Simulation summary

formula, space group, case, functional, remark, result
gas-phase dissociative ionization e⁻ + YCl2(OEt) → YCl2⁺ + OEt + 2 e⁻, -, -, r2SCAN-D4//ωB97X-D3(BJ), not checked against measurements; a structure keeps a stray imaginary mode, 0 K thermochemical threshold energy 11.36 eV
amorphous form of InGaZnO4, -, "In atom (neighbours O at 2.00, 2.01, 2.03 and 2.09 Å; nearest metal Zn at 3.04 Å; 1.96 Å from the defect) at an O vacancy (charge +2; the missing O was bonded to 2 In and 1 Zn; nearest metals In at 2.0 Å, In at 2.1 Å, Zn at 2.8 Å, Zn at 3.5 Å and Ga at 3.6 Å)", HSE06 on r2SCAN geometries, "such values missed their lab check, which had only other elements; a learned potential made the glass; includes a lasting rearrangement of the glass", C_Q(¹¹⁵In) -345 MHz; EFG tensor asymmetry 0.33
diamond-cubic Ge, -, "interstitial H atom (H(i)), total magnetic moment 1 μB for q = 0 and 0 μB for q = -1, metastable configuration at q = 0", HISS, "one charge is never the lowest (negative U); from an extrapolated curve; such barriers missed their lab check, and real ones can be far lower", "classical electron trapping barrier from configuration-coordinate potential energy curves, defect charge 0 before capture 0.31 eV; classical barrier for hole capture at charge state -1 (configuration-coordinate diagram) 0.02 eV"
reaction Ru(C2H5)Cp(CO)2* + O* → Ru(C2H5)(CO)2* + cyclo[CH(O)CHCHCHCH]* on Ru(0001), -, -, harmonic transition-state theory on rev-vdW-DF2, "this method missed its lab check on barriers; only an estimate, as no saddle converged", "log10 of the forward rate coefficient in s⁻¹ per surface site at 200 °C, for unit coverages of the reactants -3.9; log10 of the forward rate coefficient in s⁻¹ per surface site at 300 °C, for unit coverages of the reactants -0.7; log10 of the forward rate coefficient in s⁻¹ per surface site at 400 °C, for unit coverages of the reactants 1.6; log10 kb (s⁻¹ per site, unit coverages) at 300 °C -0.1"
gaseous Si(SiCl3)Cl, -, name: chloro(trichlorosilyl)silicon, PBE0-D3(BJ)//ωB97X-D3(BJ), -, VIE 8.82 eV; adiabatic ionisation energy 8.35 eV
"silicon (110), monolayer hydrogen-terminated (one H per top Si atom), after 4.8 H per nm² are replaced by fluorine", -, "removal of one surface atom as SiF(g), lateral cell area of 1.25 nm²", RPBE//r2SCAN+rVV10, not checked against measurements; an upper bound, "lowest-energy removal cost among the sites examined, any ligands taken off the surface 4.57 eV"
bare Mo(110) surface, -, "trimethylgallium adsorbed on a full inhibitor layer of butanethiol (bound by BuSH → C4H9S* + ½ H2; 5.9 per nm²), less one molecule per cell,, lateral cell area: 1.54 nm²", transition-state theory on optB88-vdW//r2SCAN+rVV10, not checked against measurements; with estimated vibrations, log10 of the rate coefficient for molecular desorption in s⁻¹ at 150 °C 10.9; log10 of the rate coefficient for molecular desorption in s⁻¹ at 250 °C 11.9; log10 of the rate coefficient for molecular desorption in s⁻¹ at 350 °C 12.6
neutral Sc atom interacting with a neutral Co atom in vacuum, -, "classical trajectories on the repulsive branch of the lowest potential curve found, Sc impinging on stationary Co, laboratory impact energy", scalar-relativistic r2SCAN, not checked against measurements, cross-section for nuclear stopping at an energy of 176 eV 247 eV Å²; cross-section for nuclear stopping at an energy of 529 eV 464 eV Å²; cross-section for nuclear stopping at an energy of 1763 eV 858 eV Å²; cross-section for nuclear stopping at an energy of 5288 eV 1290 eV Å²
"monoclinic Hf0.5Zr0.5O2, space group P21/c, doped with nickel (6.25% of cation sites) and containing 3.12% compensating oxygen vacancies", -, "zero pressure, one Hf15Zr15Ni2O62 SQS", HSE06, -, "mean static relative permittivity at constant strain 17.4; minimum principal static dielectric constant (clamped, constant strain) 14.9; middle eigenvalue of the static dielectric tensor at fixed strain 18.1; largest principal low-frequency dielectric constant, clamped (fixed strain) 19.2"
amorphous In-Ga-Zn oxide (In:Ga:Zn = 1:2:1), -, "O atom (bonded to 1 Ga and 3 Zn; 3.48 Å from the defect) at interstitial H (charge +1; as a hydroxyl; nearest metals Zn at 2.3 Å, Ga at 2.5 Å, In at 2.7 Å, Zn at 2.8 Å and Ga at 3.0 Å)", r2SCAN, such values missed their lab check; a learned potential made the glass; includes a lasting rearrangement of the glass, ¹⁷O quadrupolar coupling constant C_Q 1.39 MHz; EFG tensor asymmetry 0.60
"12-cation-layer α-Al2O3(10-10) slab (corundum, R-3c) in vacuum", -, "H2O adsorbed on both surfaces at 3 per 62 Å² each, indexed to lattice parameters 4.8, 4.8 and 13.0 Å", r2SCAN+rVV10, not checked against measurements, "interlayer spacing between cation layers 1 and 2 (numbered from the surface, averaged over both faces) 1.421 Å; interlayer spacing between cation layers 2 and 3 (numbered from the surface, averaged over both faces) 1.383 Å; interlayer spacing between cation layers 3 and 4 (numbered from the surface, averaged over both faces) 1.371 Å; interlayer spacing between cation layers 4 and 5 (numbered from the surface, averaged over both faces) 1.370 Å; interlayer spacing between cation layers 5 and 6 (numbered from the surface, averaged over both faces) 1.372 Å; interlayer spacing between cation layers 6 and 7 (numbered from the surface, averaged over both faces) 1.372 Å"
a-InGaO (In:Ga = 1:2), -, "O vacancy (charge +1; the missing O was bonded to 1 In and 2 Ga; nearest metals Ga at 1.8 Å, Ga at 2.0 Å, In at 2.3 Å, In at 3.3 Å and Ga at 3.5 Å)", LAK on r2SCAN geometries, not checked against measurements; a learned potential made the glass; it may ionize in a larger cell; this form is never the stable one in HSE06, "standard deviation of the complete electron paramagnetic resonance line shape from hyperfine coupling to indium, gallium and hydrogen nuclei 107.8 mT; standard deviation of the full EPR spectrum due to In, Ga and H hyperfine splittings excluding the largest-contributing nucleus 28.3 mT; fractional spin participation ratio in a supercell of approximately 180 atoms 0.035"
gas-phase dissociative electron attachment e⁻ + Ru(C6H6)(chd) → Ru(C6H6)⁻ + chd, -, "chd: 1,3-cyclohexadiene", ωB97M-V//ωB97X-D3(BJ), not checked against measurements, 0 K thermochemical threshold energy 3.12 eV
gaseous CuCp(vtms), -, vtms: vinyltrimethylsilane, PBE0-D3(BJ), -, shortest Cu–C bond distance between the central atom and a ligand 1.981 Å; longest Cu–C distance from central atom to ligand 2.203 Å; intrinsic atomic orbital charge on the central Cu 0.97 e; Q_Bader of the central Cu 0.58 e
"near-interface Si dangling bond (back bonds: 2 Si, 1 O) in a HfO2/SiO2/Si(001) stack", -, "0.5 Å into the Si from interface 4, the lower (001) face of Si against SiO2, total charge 0, reaction: among the atoms of Si-H + HF, a step that breaks Si-H, O-H and Hf-F and forms Si-F, Hf-H and H-H", r2SCAN, one path at one site in one model; a more direct path may be much lower; the start differs between HSE06 and r2SCAN; only H's modes are counted; not checked against measurements, "zero-point vibrational energy (ZPVE) correction to the forward barrier height, with H -0.141 eV; zero-point correction to the forward migration or reaction barrier for ²H -0.100 eV; change in reverse barrier height due to zero-point energy, H case -0.018 eV; zero-point energy correction to the reverse barrier for deuterium -0.013 eV; ZPE correction to ΔE_rxn with ordinary hydrogen (protium) -0.123 eV; change in reaction energy due to zero-point energy, deuterated -0.087 eV"
"m-HfO2 (111) slab in vacuum (P21/c, 3 cation layers)", -, after adsorption of 4 H2O per 49 Å² on each of the two surfaces, PBEsol on r2SCAN+rVV10 geometries, not checked against measurements, formation energy relative to monoclinic P21/c bulk and gas-phase H2O at 0 K -122.4 meV per cation
the gas-phase addition OsO4 + Si2H6 → OsO2(SiH3O)2, -, -, transition-state theory with Eckart tunneling on ωB97M-V//ωB97X-D3(BJ), not checked against measurements; may be far slower at low pressure, log10(k∞/cm³ molecule⁻¹ s⁻¹) at 100 °C -24.0; log10(k∞/cm³ molecule⁻¹ s⁻¹) at 200 °C -21.9; log10(k∞/cm³ molecule⁻¹ s⁻¹) at 300 °C -20.4; log10(k∞/cm³ molecule⁻¹ s⁻¹) at 400 °C -19.4
Y2Ni12P7, "P-6, no. 174", structure optimized with r2SCAN, LAK + Boltzmann transport with a constant mean free path, the same calculation in r2SCAN missed its lab check; so anisotropic that a polycrystal's value can lie far from the mean, "ordinary RH at 295 K (H ∥ a, low-field limit, negative if electron-like) 2.45 ×10⁻¹⁰ m³/C; ordinary Hall resistivity per unit field ρH/B at 295 K for weak B along c (negative for electron-like conduction) 10.4 ×10⁻¹⁰ m³/C; direction-averaged ordinary low-field Hall coefficient RH at 295 K (negative for electrons) 5.09 ×10⁻¹⁰ m³/C"
non-crystalline In–Ga–Zn oxide with [In]:[Ga]:[Zn] = 2:1:1, -, "O atom (bonded to 2 In and 1 Ga at 1.84 to 2.17 Å), quenched sample no. 7, free of defects", HSE06 on r2SCAN geometries, "such values missed their lab check; a learned potential made the glass; the sign means little, as η is near 1", ¹⁷O quadrupolar coupling constant C_Q -4.84 MHz
monoclinic Ga2O3, -, "Li incorporated on the Ga sublattice (Li(Ga)), charge -2, on the Ga site with 6 O at 1.94 to 2.07 Å, atom: O with 2 Ga at 1.79 to 1.87 Å and 1 Li at 2.03 Å, 2.0 Å from the defect", r2SCAN ΔSCF, such values missed their lab check, "O 1s core-level shift relative to the same site in the perfect crystal -1.63 eV; O 1s core-level shift with respect to the site-averaged pristine bulk value -1.85 eV; O 1s BE shift due to initial-state effects, relative to the same lattice site in the pristine bulk -1.67 eV; ΔEB(O 1s) due to final-state effects (vs. the same site in the pristine host) 0.04 eV"
gas-phase ion-pair formation e⁻ + Zn(NHtBu) → Zn⁺ + NHtBu⁻ + e⁻, -, -, r2SCAN-D4//ωB97X-D3(BJ), not checked against measurements, 0 K thermochemical threshold energy 9.65 eV
Ru at an Ta site in a-TaB2, -, unweighted average over sites, r2SCAN, not checked against measurements; a learned potential made the glass, energy of substitution with Ru and Ta chemical potentials taken from the bulk elements 1.33 eV
O-site F dopant in amorphous InGaZnO (In/Ga/Zn = 10/1/1), -, "original O-site coordination: 1 Ga + 3 In at 1.86, 2.18, 2.24 and 2.28 Å, respectively", r2SCAN, a learned potential made the glass; not checked against measurements; one site in one model; includes a lasting rearrangement of the glass, "reaction energy for filling the oxygen vacancy with ½F2 (charge state 0 → +1, Fermi level at the CBM, negative if favorable) -5.22 eV; reaction energy for filling the oxygen vacancy with ½F2 (charge state +2 → +1, Fermi level at the CBM, negative if favorable) -4.57 eV"
4H polytype of SiC (P6₃mc) with tin substituted for 2.08% of its carbon atoms (1.0×10²¹ dopants per cm³), -, "dopants: neutral and periodic, site: hexagonal, neighbors: 4 Si, lattice: undoped r2SCAN, site symmetry: 3m, SOC: off", LAK on r2SCAN geometries, "not checked against measurements; another form is close in energy, and other methods may prefer it", doping-induced conduction band edge shift (aligned at the host cores) -0.060 eV; Bloch spectral weight of the CB edge 95 %; Sn character at the bottom of the conduction band 3.1 %
rutile TiO2 with 2 Ti replaced by B and 1 oxygen vacancy in a supercell of 12 formula units, -, "configuration: lowest energy found, geometry: stress-free, space group: P1, axes: ideal rutile with a ≤ b, single domain, 0 K, fixed strain", r2SCAN+rVV10 with PBEsol's Born charges and ε∞, "this method missed its lab check; the rutile cell is partly reconstructed; the rutile cell can't hold a distortion that may lower it; the cell is polar, so this may be a frozen ferroelectric's response; undoped rutile TiO2 comes out much too soft", mean static dielectric constant ε0 70.5; εs along a 61.5; εb(0) 74.2; static dielectric tensor component εcc 75.7
non-crystalline In–Ga–Zn oxide with [In]:[Ga]:[Zn] = 1:4:1, -, "Ga atom (bonded to 5 O; 3.92 Å from the defect) at an O vacancy holding two H (charge +2; as one H on metal and a hydroxyl; the missing O was bonded to 1 In and 2 Ga; nearest metals Ga at 1.6 Å, Ga at 2.0 Å, In at 2.6 Å, Ga at 3.2 Å and Ga at 3.3 Å)", r2SCAN, "not checked against measurements; a learned potential made the glass; without the cell's charged background, about 0.2 eV higher per unit of positive charge; with the core hole its sign may differ", initial-state contribution to the Ga 1s binding energy shift from the average over Ga atoms in the defect-free film -0.21 eV; initial-state Ga 1s core-level shift (CLS) from the same atom's binding energy in the pristine structure -0.05 eV
"H-transfer step from adsorbed NH2NH to the W(110) surface, NH2NH* → NHNH* + H*", -, -, rev-vdW-DF2, not checked against measurements, "reaction energy E_rxn, non-interacting separate adsorbates -0.81 eV"
heavily doped InGaZnO4 (R3m) in which 3.1×10²¹ sulfur atoms per cm³ replace 6.25% of the oxygen atoms, -, "crystal with Ga and Zn in separate layers, periodic array of neutral dopants, site beside 1 Ga and 3 Zn, at the undoped r2SCAN lattice, site symmetry 3m, no spin-orbit coupling", TASK on r2SCAN geometries, "not checked against measurements; another form is close in energy, and other methods may prefer it", "rms electron–defect scattering matrix element of the dopant multiplied by supercell volume Ω, for q = 1.12 Å⁻¹ at 2.69 eV from the conduction band edge 38 eV Å³"
gaseous TiOCl⁻, -, "triplet, anion of: chlorooxotitanium", B2GP-PLYP-D3(BJ)//ωB97X-D3(BJ), "the singlet is spin-contaminated, so the true gap is probably about twice this", singlet–triplet electronic energy gap (ES − ET) 0.16 eV
bare monoclinic-phase ZrO2 (-111) substrate, -, "C atom (bonded to H and 2 C; one of 3 alike) of intact adsorbed pyridine, adsorbed at an areal density of 0.75/nm²", HSE06 ΔSCF on r2SCAN+rVV10 geometries, "its lab check passed, but had no case like this", "EB(C 1s) (adsorbate-free surface E_vac = 0, calibrated to one experimental line) 290.89 eV"
β-Si3N4(0001) bearing 6.0 NH2 groups and 6.0 NH groups per nm², -, "reaction N-H* + AlMe3 → N-AlMe2* + CH4 (first ligand exchange), 1.50 nm² slab cell", transition-state theory on HSE06-D3(BJ)//r2SCAN+rVV10, r2SCAN+rVV10 missed its lab check on barriers, "log10(rate/s⁻¹) per free site from the gas at 1 Torr, 300 °C 2.2; log10(rate/s⁻¹) per free site from the gas at 1 Torr, 400 °C 1.7; log10 of the rate constant in s⁻¹ from the adsorbed state at 100 °C -2.6; log10 of the rate constant in s⁻¹ from the adsorbed state at 200 °C 0.6; log10 of the rate constant in s⁻¹ from the adsorbed state at 300 °C 2.7; log10 of the rate constant in s⁻¹ from the adsorbed state at 400 °C 4.2"
gaseous MnBr(CO)3, -, name: bromotricarbonylmanganese, ωB97X-D3(BJ), -, ZPVE 0.723 eV; lowest harmonic frequency 26 1/cm; highest harmonic vibrational frequency 2189 1/cm